Calculated properties

We ran PET-OMAD-S (machine-learned potential) on BaIn₂ in P4/nmm and found that its volume is 33 Å³/atom.